Computed values

| compound | space group | theory | remark | magnetic moment [μB/atom] |
|---|---|---|---|---|
| Ge$_{5}$Sb$_{2}$Te$_{5}$ | Cm, No. 8 | r²SCAN+D4 | - | 0.00 |
| intermetallic CaPr$_{3}$Ga$_{2}$ | P$\bar{3}$m1, No. 164 | r2SCAN | 4f moments left out; the magnetic order is undecided | 0.12 |
| Na2RuNbO6 | R-3 | r2SCAN | - | 0.00 |
| strontium bromide (Sr$_{5}$Br$_{8}$) | P4/n, No. 85 | r2SCAN | - | 0.00 |
| manganese cobalt silicide (MnCoSi) | P4/nmm, No. 129 | r2SCAN | - | 0.00 |
| tricalcium tungstate | P$\bar{3}$1c, No. 163 | r²SCAN+U | - | 0.00 |
| Mo$_{2}$NF$_{5}$ | P4/mmm, No. 123 | r2SCAN | - | 0.00 |
| BaMg2Si2 | I4/mmm | PBE | - | 0.00 |